| Crystal | Case | Theory | Remark | Reactive adsorption energy relative to the gas-phase molecule (negative = exothermic) [eV] |
|---|---|---|---|---|
| SiH2I2 adsorbed on bare monoclinic ZrO2(-111) | coverage 0.75 per nm², reacted: split into SiH2I (on O and Zr) and I (on Zr), 1 I-Si bond opened | ωB97M-V//r²SCAN+rVV10 | not checked against measurements; other products may be lower | -3.12 |